DFT results

Calculations on interstitial H in amorphous SnO2 (charge -1, with H bonded to Sn at 1.72 Å, and 2.32 Å from the nearest O) with r2SCAN meta-GGA (remark: a learned potential made the glass; this method's wavenumbers just missed their lab check) yield a highest harmonic vibrational frequency of H of 1858 1/cm and a H Bader charge of -0.32 e.